We ran binary-encounter-Bethe (BEB) theory on G0W0 levels//ωB97X-D3(BJ) on gaseous SnCl(NMe2) (name: chloro(dimethylamido)tin) (remark: not checked against measurements) and found that its total electron-impact ionization cross section at 70 eV is 16.5 Å², its total electron-impact ionization cross section at 100 eV is 15.6 Å², its total electron-impact ionization cross section at 200 eV is 12.0 Å², its total electron-impact ionization cross section at 500 eV is 6.81 Å² and its total electron-impact ionization cross section at 1000 eV is 4.08 Å².
We ran binary-encounter-Bethe (BEB) theory on Hartree-Fock orbitals with an ωB97M-V threshold on gaseous ScCl2(NHtBu) (name: (tert-butylamido)dichloroscandium) (remark: not checked against measurements) and found that its total electron-impact ionization cross section at 70 eV is 21.8 Å², its total electron-impact ionization cross section at 100 eV is 21.2 Å², its total electron-impact ionization cross section at 200 eV is 16.8 Å², its total electron-impact ionization cross section at 500 eV is 9.84 Å² and its total electron-impact ionization cross section at 1000 eV is 5.96 Å².
When gaseous tBuNH2 (name: tert-butylamine) is calculated with binary-encounter-Bethe (BEB) theory on G0W0 levels//ωB97X-D3(BJ) (remark: not checked against measurements), the total electron-impact ionization cross section at 70 eV is 14.5 Å², the total electron-impact ionization cross section at 100 eV is 14.1 Å², the total electron-impact ionization cross section at 200 eV is 11.2 Å², the total electron-impact ionization cross section at 500 eV is 6.54 Å² and the total electron-impact ionization cross section at 1000 eV is 3.95 Å².
When gaseous AuMe(CNMe) (name: methyl(methyl isocyanide)gold) is calculated with binary-encounter-Bethe (BEB) theory on G0W0 levels//ωB97X-D3(BJ) (remark: not checked against measurements), the total electron-impact ionization cross section at 70 eV is 17.6 Å², the total electron-impact ionization cross section at 100 eV is 17.2 Å², the total electron-impact ionization cross section at 200 eV is 13.7 Å², the total electron-impact ionization cross section at 500 eV is 8.15 Å² and the total electron-impact ionization cross section at 1000 eV is 4.96 Å².
We ran binary-encounter-Bethe (BEB) theory on G0W0 levels//ωB97X-D3(BJ) on gaseous WH2F2 (name: difluorodihydridotungsten) (remark: not checked against measurements; a ground state's spin is unsure) and found that its total electron-impact ionization cross section at 70 eV is 8.22 Å², its total electron-impact ionization cross section at 100 eV is 8.30 Å², its total electron-impact ionization cross section at 200 eV is 7.05 Å², its total electron-impact ionization cross section at 500 eV is 4.41 Å² and its total electron-impact ionization cross section at 1000 eV is 2.74 Å².
We ran binary-encounter-Bethe (BEB) theory on G0W0 levels//ωB97X-D3(BJ) on gaseous InCl(PH3) (name: chloro(phosphine)indium) (remark: not checked against measurements) and found that its total electron-impact ionization cross section at 70 eV is 13.7 Å², its total electron-impact ionization cross section at 100 eV is 12.9 Å², its total electron-impact ionization cross section at 200 eV is 9.93 Å², its total electron-impact ionization cross section at 500 eV is 5.79 Å² and its total electron-impact ionization cross section at 1000 eV is 3.51 Å².
When gaseous SiH(OMe) (name: hydrido(methoxo)silicon) is calculated with binary-encounter-Bethe (BEB) theory on G0W0 levels//ωB97X-D3(BJ) (remark: not checked against measurements), the total electron-impact ionization cross section at 70 eV is 8.67 Å², the total electron-impact ionization cross section at 100 eV is 8.33 Å², the total electron-impact ionization cross section at 200 eV is 6.51 Å², the total electron-impact ionization cross section at 500 eV is 3.78 Å² and the total electron-impact ionization cross section at 1000 eV is 2.28 Å².
We ran binary-encounter-Bethe (BEB) theory on G0W0 levels//ωB97X-D3(BJ) on gaseous AlCl2(OH2) (name: aquadichloroaluminium) (remark: not checked against measurements) and found that its total electron-impact ionization cross section at 70 eV is 12.6 Å², its total electron-impact ionization cross section at 100 eV is 11.9 Å², its total electron-impact ionization cross section at 200 eV is 9.15 Å², its total electron-impact ionization cross section at 500 eV is 5.23 Å² and its total electron-impact ionization cross section at 1000 eV is 3.14 Å².
We ran binary-encounter-Bethe (BEB) theory on G0W0 levels//ωB97X-D3(BJ) on gaseous MoBr3 (name: molybdenum tribromide) (remark: not checked against measurements) and found that its total electron-impact ionization cross section at 70 eV is 17.9 Å², its total electron-impact ionization cross section at 100 eV is 16.8 Å², its total electron-impact ionization cross section at 200 eV is 12.7 Å², its total electron-impact ionization cross section at 500 eV is 7.21 Å² and its total electron-impact ionization cross section at 1000 eV is 4.30 Å².
We ran binary-encounter-Bethe (BEB) theory on G0W0 levels//ωB97X-D3(BJ) on gaseous AuCl(NH3) (name: amminechlorogold) (remark: not checked against measurements) and found that its total electron-impact ionization cross section at 70 eV is 14.4 Å², its total electron-impact ionization cross section at 100 eV is 14.0 Å², its total electron-impact ionization cross section at 200 eV is 11.1 Å², its total electron-impact ionization cross section at 500 eV is 6.58 Å² and its total electron-impact ionization cross section at 1000 eV is 4.00 Å².
We ran binary-encounter-Bethe (BEB) theory on Hartree-Fock orbitals with an ωB97M-V threshold on gaseous Y(OH)(OiPr)2 (name: hydroxodiisopropoxoyttrium) (remark: not checked against measurements) and found that its total electron-impact ionization cross section at 70 eV is 24.9 Å², its total electron-impact ionization cross section at 100 eV is 24.8 Å², its total electron-impact ionization cross section at 200 eV is 20.2 Å², its total electron-impact ionization cross section at 500 eV is 12.1 Å² and its total electron-impact ionization cross section at 1000 eV is 7.39 Å².
When gaseous GaEt3 (name: triethylgallium (TEGa)) is calculated with binary-encounter-Bethe (BEB) theory on G0W0 levels//ωB97X-D3(BJ) (remark: not checked against measurements), the total electron-impact ionization cross section at 70 eV is 21.9 Å², the total electron-impact ionization cross section at 100 eV is 21.2 Å², the total electron-impact ionization cross section at 200 eV is 16.8 Å², the total electron-impact ionization cross section at 500 eV is 10.1 Å² and the total electron-impact ionization cross section at 1000 eV is 6.18 Å².